First-principles data

At the PBE+D3 level, zinc-blende ZnO (biaxially strained by +2.4% in the (001) plane, cell otherwise fixed) shows a calculated electronic band gap of 0.8 eV. Experiment gives unstrained ZnO (zinc blende, F-43m) a band gap of 3.27 eV.
According to DFT-PBE, GaBAs2 (P-4m2) (biaxially strained by -1% in the (001) plane) has a calculated electronic band gap of 0.3 eV.